We ran r2SCAN meta-GGA on Mg5Zr (No. 2) and found that its interband ε2 (0.5 eV) is 80, its interband ε2 (0.75 eV) is 63, its interband ε2 (1 eV) is 46, its interband ε2 (1.25 eV) is 38, its interband ε2 (1.5 eV) is 27 and its interband ε2 (2 eV) is 22.

When Y3Ir2Si3 (Cmcm) is calculated with r2SCAN meta-GGA, the interband ε2 (3 eV) is 12 and the interband ε2 (5 eV) is 8.4.

We ran r2SCAN meta-GGA on Sc2RhGa2 (No. 127) and found that its interband ε2 (3 eV) is 14 and its interband ε2 (5 eV) is 5.7.

When Nb4CS5 (C2/m) is calculated with r2SCAN meta-GGA, the interband ε2 (0.5 eV) is 5.1, the interband ε2 (0.75 eV) is 7.5, the interband ε2 (1 eV) is 9.6, the interband ε2 (1.25 eV) is 13, the interband ε2 (1.5 eV) is 14 and the interband ε2 (2 eV) is 19.

When Y2ZnSe (No. 63) is calculated with r2SCAN meta-GGA, the interband ε2 (3 eV) is 4.7 and the interband ε2 (5 eV) is 7.5.

We ran r2SCAN meta-GGA on SrCu3Ge (No. 129) and found that its interband ε2 (3 eV) is 7.5 and its interband ε2 (5 eV) is 5.2.

We ran r2SCAN meta-GGA on Sc2CoPdC (No. 123) and found that its interband ε2 (0.5 eV) is 45, its interband ε2 (0.75 eV) is 35, its interband ε2 (1 eV) is 29, its interband ε2 (1.25 eV) is 21, its interband ε2 (1.5 eV) is 14 and its interband ε2 (2 eV) is 13.

We ran r2SCAN meta-GGA on Sr3IrGe3 (No. 63) and found that its interband ε2 (0.5 eV) is 13, its interband ε2 (0.75 eV) is 13, its interband ε2 (1 eV) is 12, its interband ε2 (1.25 eV) is 15, its interband ε2 (1.5 eV) is 18 and its interband ε2 (2 eV) is 15.

We ran r2SCAN meta-GGA on CaPt2Ga (No. 166) and found that its interband ε2 (0.5 eV) is 77, its interband ε2 (0.75 eV) is 41, its interband ε2 (1 eV) is 36, its interband ε2 (1.25 eV) is 26, its interband ε2 (1.5 eV) is 17 and its interband ε2 (2 eV) is 13.

When Ti2Rh5Ir (No. 38) is calculated with r2SCAN meta-GGA, the interband ε2 (3 eV) is 35 and the interband ε2 (5 eV) is 7.6.

We ran r2SCAN meta-GGA on Ag2AuGa (P4/mmm) and found that its interband ε2 (3 eV) is 5.1 and its interband ε2 (5 eV) is 4.6.

We ran r2SCAN meta-GGA on Ba5Ga5Sn (No. 187) and found that its interband ε2 (0.5 eV) is 8.4, its interband ε2 (0.75 eV) is 16, its interband ε2 (1 eV) is 18, its interband ε2 (1.25 eV) is 28, its interband ε2 (1.5 eV) is 22 and its interband ε2 (2 eV) is 20.

When ZrRu3B2 (P6/mmm) is calculated with r2SCAN meta-GGA, the interband ε2 (3 eV) is 20 and the interband ε2 (5 eV) is 9.4.

When Zr3Pd4Cu2 (C2/m) is calculated with r2SCAN meta-GGA, the interband ε2 (3 eV) is 16 and the interband ε2 (5 eV) is 13.

We ran r2SCAN+rVV10 on Ba2YPd3Sb4 (No. 115) and found that its interband ε2 (0.5 eV) is 45, its interband ε2 (0.75 eV) is 17, its interband ε2 (1 eV) is 11, its interband ε2 (1.25 eV) is 9.2, its interband ε2 (1.5 eV) is 8.3 and its interband ε2 (2 eV) is 9.0.

When Zn3Ga3Al (No. 148) is calculated with r2SCAN meta-GGA, the interband ε2 (3 eV) is 6.8 and the interband ε2 (5 eV) is 1.1.

We ran r2SCAN meta-GGA on Y2Ni7Zn3 (No. 10) and found that its interband ε2 (0.5 eV) is 125, its interband ε2 (0.75 eV) is 56, its interband ε2 (1 eV) is 41, its interband ε2 (1.25 eV) is 30, its interband ε2 (1.5 eV) is 24 and its interband ε2 (2 eV) is 20.

When TiRhAl (No. 194) is calculated with r2SCAN meta-GGA, the interband ε2 (3 eV) is 12 and the interband ε2 (5 eV) is 7.0.

We ran r2SCAN meta-GGA on BaPd2GaSn (P4/nmm) and found that its interband ε2 (3 eV) is 5.8 and its interband ε2 (5 eV) is 5.6.

We ran r2SCAN meta-GGA on Sc2TaIr9 (No. 123) and found that its interband ε2 (0.5 eV) is 70, its interband ε2 (0.75 eV) is 45, its interband ε2 (1 eV) is 44, its interband ε2 (1.25 eV) is 44, its interband ε2 (1.5 eV) is 26 and its interband ε2 (2 eV) is 25.

When YCuAg2 (No. 63) is calculated with r2SCAN meta-GGA, the interband ε2 (3 eV) is 9.1 and the interband ε2 (5 eV) is 5.0.

When Y5TiN6 (C2/m) is calculated with r2SCAN meta-GGA, the interband ε2 (3 eV) is 5.8 and the interband ε2 (5 eV) is 6.3.

When WCo7 (No. 187) is calculated with r2SCAN meta-GGA, the interband ε2 (0.5 eV) is 68, the interband ε2 (0.75 eV) is 58, the interband ε2 (1 eV) is 41, the interband ε2 (1.25 eV) is 45, the interband ε2 (1.5 eV) is 47 and the interband ε2 (2 eV) is 45.

When Ca2MgZn3Ga4 (No. 115) is calculated with r2SCAN meta-GGA, the interband ε2 (0.5 eV) is 35, the interband ε2 (0.75 eV) is 24, the interband ε2 (1 eV) is 15, the interband ε2 (1.25 eV) is 14, the interband ε2 (1.5 eV) is 17 and the interband ε2 (2 eV) is 19.